Calculated properties

| Formula | Case | Functional | Remark | d(Os–O) [Å] | d(Os–F) [Å] | F-Os-O bond angle [degrees] |
|---|---|---|---|---|---|---|
| gaseous OsOF⁺ | singlet, cation of: fluorooxoosmium | ωB97X-D3(BJ) | a ground state's spin is unsure | 1.613 | 1.804 | 158 |